Compound & Symmetry & Case & Functional & Remark & Result \\
\hline
InGa2Al2As5 & Cm & +1% uniaxial strain along [010] & DFT (PBE) & - & maximum first-shell As–neighbour separation r$_{max}$ 2.661 Å; mean ε$_{trans}$ -0.240 % \\
thortveitite-type Mg2As2O7 & C2/m & +2% uniaxial strain along [100] & DFT (PBE) & - & maximum first-shell As–neighbour separation r$_{max}$ 1.747 Å; mean ε$_{trans}$ -0.518 % \\
monoclinic In$_{4}$Al$_{2}$As$_{5}$Sb & Cm, #8 & -2% (100) biaxial strain & r2SCAN meta-GGA & - & maximum first-shell As–neighbour separation r$_{max}$ 2.659 Å; lattice strain Δd/d$_{0}$ of the (100) planes 1.393 % \\
AlB5As6 & Pm & +3% biaxial strain in the (100) plane & rev-vdW-DF2 & - & maximum first-shell As–neighbour separation r$_{max}$ 2.432 Å; lattice strain Δd/d$_{0}$ of the (100) planes -1.090 % \\
monoclinic NiAs$_{2}$ & C2/c, #15 & [001] axis strained uniaxially by +2% & DFT (PBEsol) & - & maximum first-shell As–neighbour separation r$_{max}$ 2.488 Å; mean ε$_{trans}$ -0.551 % \\
monoclinic ordered In$_{0.25}$Ga$_{0.25}$Al$_{0.5}$As$_{0.25}$Sb$_{0.75}$ & Pm, #6 & [010] axis strained uniaxially by -2% & r2SCAN meta-GGA & - & maximum first-shell As–neighbour separation r$_{max}$ 2.543 Å; mean ε$_{trans}$ 0.452 % \\
Nb2AsP & Pc & -1.5% biaxial strain in the (001) plane & DFT (PBEsol) & - & maximum first-shell As–neighbour separation r$_{max}$ 2.604 Å; lattice strain Δd/d$_{0}$ of the (001) planes 1.607 % \\
monoclinic ordered InP$_{0.6}$As$_{0.4}$ & Cm, #8 & [010] axis strained uniaxially by -2.4% & r2SCAN meta-GGA & - & maximum first-shell As–neighbour separation r$_{max}$ 2.638 Å; mean ε$_{trans}$ 0.645 % \\
arsenopyrite FeAsS & - & -1.5% (001) biaxial strain & DFT (PBEsol) & - & maximum first-shell As–neighbour separation r$_{max}$ 2.375 Å; lattice strain Δd/d$_{0}$ of the (001) planes 0.595 % \\
monoclinic ordered AlAs$_{0.75}$Sb$_{0.25}$ & Cm, #8 & +1.5% (010) biaxial strain & DFT (PBEsol) & - & maximum first-shell As–neighbour separation r$_{max}$ 2.528 Å; lattice strain Δd/d$_{0}$ of the (010) planes -0.894 % \\
monoclinic InHgAsS$_{3}$ & Cc, #9 & +1.5% (001) biaxial strain & DFT (PBE) & - & maximum first-shell As–neighbour separation r$_{max}$ 2.360 Å; lattice strain Δd/d$_{0}$ of the (001) planes -2.256 % \\
In2Ga2AlAs5 & Imm2 & - & DFT (PBEsol) & - & maximum first-shell As–neighbour separation r$_{max}$ 2.612 Å \\
orthorhombic In$_{3}$NAs$_{2}$ & Imm2, #44 & - & DFT (PBEsol) & - & maximum first-shell As–neighbour separation r$_{max}$ 2.638 Å \\
monoclinic Au$_{2}$AsPO$_{8}$ & C2, #5 & +0.5% (001) biaxial strain & DFT (PBE) & - & maximum first-shell As–neighbour separation r$_{max}$ 1.737 Å; lattice strain Δd/d$_{0}$ of the (001) planes -0.427 % \\
orthorhombic ordered Ta$_{0.5}$Nb$_{0.5}$As$_{0.5}$P$_{0.5}$ & Imm2, #44 & -3% (001) biaxial strain & DFT (PBE) & - & maximum first-shell As–neighbour separation r$_{max}$ 2.615 Å; lattice strain Δd/d$_{0}$ of the (001) planes 3.189 % \\
monoclinic In$_{2}$GaPAs$_{2}$ & Cm, #8 & [001] axis strained uniaxially by -1% & DFT (PBEsol) & - & maximum first-shell As–neighbour separation r$_{max}$ 2.641 Å; mean ε$_{trans}$ 0.266 % \\
monoclinic ordered InP$_{0.5}$As$_{0.5}$ & Cm, #8 & +1.6% (001) biaxial strain & DFT (PBEsol) & - & maximum first-shell As–neighbour separation r$_{max}$ 2.663 Å; lattice strain Δd/d$_{0}$ of the (001) planes -0.971 % \\
orthorhombic In$_{4}$N$_{3}$As & Amm2, #38 & - & DFT (PBE) & - & maximum first-shell As–neighbour separation r$_{max}$ 2.534 Å \\
monoclinic ordered AlP$_{0.25}$As$_{0.75}$ & Cm, #8 & -0.75% (001) biaxial strain & DFT (PBEsol) & - & maximum first-shell As–neighbour separation r$_{max}$ 2.458 Å; lattice strain Δd/d$_{0}$ of the (001) planes 0.626 % \\
monoclinic LuSbAs & C2, #5 & [010] axis strained uniaxially by +1.5% & DFT (PBEsol) & - & maximum first-shell As–neighbour separation r$_{max}$ 3.225 Å; mean ε$_{trans}$ -0.463 % \\
triclinic InGa$_{3}$Al$_{2}$P$_{2}$As$_{4}$ & P1, #1 & [100] axis strained uniaxially by -2% & DFT (PBEsol) & - & maximum first-shell As–neighbour separation r$_{max}$ 2.598 Å; mean ε$_{trans}$ 0.516 % \\
monoclinic GeAs$_{2}$S$_{2}$Te$_{2}$ & Cm, #8 & - & DFT (PBEsol) & doubtful: the result may have an error that comes from the set-up or the analysis & maximum first-shell As–neighbour separation r$_{max}$ 3.228 Å \\
Zn2AsBr & P2, #3 & -1.6% biaxial strain in the (001) plane & PBE+D3(BJ) & - & maximum first-shell As–neighbour separation r$_{max}$ 2.524 Å; lattice strain Δd/d$_{0}$ of the (001) planes 1.005 % \\
orthorhombic Sn$_{2}$AsI & Pmc2$_{1}$, #26 & [001] axis strained uniaxially by -1.6% & rev-vdW-DF2 & - & maximum first-shell As–neighbour separation r$_{max}$ 2.788 Å; mean ε$_{trans}$ 0.321 % \\